Simulation summary

| Compound | Space group | System | Method | Remark | Result |
|---|---|---|---|---|---|
| intermetallic Ta2NbIr | Fm-3m | Pd_Ir center, with 25% palladium | SCAN | - | density of states within about 0.4 eV of the Fermi level 0.575 states/eV per atom |
| TaNb2N3 (tantalum niobium nitride) | Amm2 | - | r2SCAN meta-GGA | - | density of states within about 0.4 eV of the Fermi level 0.078 states/eV per atom |
| IrO2 | Pa-3 | - | GGA-PBEsol | - | density of states within about 0.4 eV of the Fermi level 0.612 states/eV per atom |
| HgSiN2 | R3m | In_Si center, site fraction 1/7 | GGA-PBEsol | doubtful: the average over energy may be far from the value at the Fermi level itself, and can even change the other way | density of states within about 0.4 eV of the Fermi level 0.201 states/eV per atom |
| ordered W0.25Mo0.75N | P-3m1 | Sb_W center, site fraction 1/4 | GGA-PBE | - | density of states within about 0.4 eV of the Fermi level 0.406 states/eV per atom |
| intermetallic Lu2AgTl | Fm-3m | Au_Ag center, with 12.5% gold | GGA-PBEsol | - | density of states within about 0.4 eV of the Fermi level 0.696 states/eV per atom |
| intermetallic Zr2FeCo3 | R-3m | Na_Zr center, with 25% sodium | LAK | - | density of states within about 0.4 eV of the Fermi level 0.692 states/eV per atom; spin polarisation near the Fermi level -23.71 %; net spin moment of the cell 10.95 μB; largest spin moment on one atom 2.766 μB |
| intermetallic NbMoAl10 | R-3 | Ta_Mo center, site fraction 1/4 | r2SCAN+rVV10 | - | density of states within about 0.4 eV of the Fermi level 0.218 states/eV per atom |
| NbTaAsP | Imm2 | Si_P center, with 11.1% silicon | GGA-PBEsol | - | density of states within about 0.4 eV of the Fermi level 0.262 states/eV per atom |
| Co2PtNi3Si6 (cobalt platinum nickel silicide) | Pm | - | r2SCAN meta-GGA | - | density of states within about 0.4 eV of the Fermi level 0.259 states/eV per atom |
| Ga3SbS4 | I4/mmm | - | GGA-PBEsol | - | density of states within about 0.4 eV of the Fermi level 0.381 states/eV per atom |
| TaNbC (tantalum niobium carbide) | P3m1 | - | GGA-PBEsol | - | density of states within about 0.4 eV of the Fermi level 0.383 states/eV per atom |
| SeS3 | Im-3m | - | PW91 | - | density of states within about 0.4 eV of the Fermi level 0.468 states/eV per atom |
| TaC (tantalum carbide) | I4/mmm | V_C (q = 0) center, biaxial ε∥ = -1.6% on (001), 32 atoms/cell | rSCAN | - | density of states within about 0.4 eV of the Fermi level 0.301 states/eV per atom |
| YSc4N5 | I4/mmm | Zr substituting for Y, 1 in 5 | GGA-PBEsol | - | density of states within about 0.4 eV of the Fermi level 0.069 states/eV per atom |
| Li2FeCl4 (lithium iron chloride) | Cmmm | Cl_Li (q = 0) center, 28 atoms per supercell | GGA-PBE | - | density of states within about 0.4 eV of the Fermi level 0.353 states/eV per atom; spin polarisation near the Fermi level -58.44 %; net spin moment of the cell 17.75 μB; largest spin moment on one atom 3.777 μB |
| fluorite-type CoSi2 | Fm-3m | Co_i (q = 0) center, 24 atoms per supercell | DFT-LDA | - | density of states within about 0.4 eV of the Fermi level 0.342 states/eV per atom |
| ZrTa4C5 (zirconium tantalum carbide) | R-3m | Cl_C center (site 2 of 3), site fraction 1/20 | r2SCAN meta-GGA | - | density of states within about 0.4 eV of the Fermi level 0.282 states/eV per atom |
| intermetallic NiCuAl | P3m1 | N_i (q = 0) center, 27 atoms per supercell | GGA-PBEsol | - | density of states within about 0.4 eV of the Fermi level 0.570 states/eV per atom |
| SnSi2 | Cm | - | LAK | doubtful | density of states within about 0.4 eV of the Fermi level 0.040 states/eV per atom |
| SrPtSb | P-6m2 | neutral Sb-on-Pt antisite, under +0.75% of biaxial strain in the (0001) plane (on the ordered crystal's own axes), 24-atom cell | r2SCAN meta-GGA | - | density of states within about 0.4 eV of the Fermi level 0.396 states/eV per atom |
| intermetallic Au2In3Sn | R3m | - | r2SCAN+SOC | - | density of states within about 0.4 eV of the Fermi level 0.349 states/eV per atom |
| Ba2NbTiO6 (barium niobium titanium oxide) | P4/mmm | Ta_Ti center, site fraction 1/4 | rSCAN | - | density of states within about 0.4 eV of the Fermi level 0.225 states/eV per atom |
| intermetallic YHfNi4 | F-43m | - | GGA-PBEsol | - | density of states within about 0.4 eV of the Fermi level 0.710 states/eV per atom; energy of mixing from HfNi2 and YNi2 in the Fd-3m structure 47.28 meV/atom |
| Hf2ZrTiN4 (hafnium zirconium titanium nitride) | Pmmm | C_N center (next to 4 Hf and 2 Ti), with 12.5% carbon | GGA-PBE | - | density of states within about 0.4 eV of the Fermi level 0.311 states/eV per atom |
| SnPtSe4 | P-3m1 | - | rVV10 | - | density of states within about 0.4 eV of the Fermi level 0.239 states/eV per atom |
| WTaS3Se | P3m1 | - | PBE+D3(BJ) | doubtful | density of states within about 0.4 eV of the Fermi level 0.339 states/eV per atom |
| cubic NiO | - | Cu_Ni center, with 25% copper | GGA-PBE | not the ground state; doubtful | density of states within about 0.4 eV of the Fermi level 0.638 states/eV per atom; net spin moment of the cell 5.461 μB; largest spin moment on one atom 1.471 μB |
| HfZr2TiSi4 (hafnium zirconium titanium silicide) | Pm | Nb_Ti center, site fraction 1/4 | GGA-PBEsol | - | density of states within about 0.4 eV of the Fermi level 0.333 states/eV per atom |
| ordered InTe0.5Se0.5 | P4/mmm | - | DFT-LDA | - | density of states within about 0.4 eV of the Fermi level 0.387 states/eV per atom; shear modulus (Hill average) 25.48 GPa; Young's modulus (Hill average) 66.56 GPa; Poisson's ratio (Hill average) 0.306; longitudinal speed of sound in a polycrystal 3.646 km/s; transverse speed of sound in a polycrystal 1.928 km/s |
| Be4HfTi3Si4 (beryllium hafnium titanium silicide) | P2/m | Nb_Ti center (site 3 of 3), site fraction 1/6 | GGA-PBEsol | - | density of states within about 0.4 eV of the Fermi level 0.270 states/eV per atom |
| intermetallic BaFe2Al9 | P6/mmm | Au_Fe center, with 16.7% gold | GGA-PBEsol | - | density of states within about 0.4 eV of the Fermi level 0.433 states/eV per atom |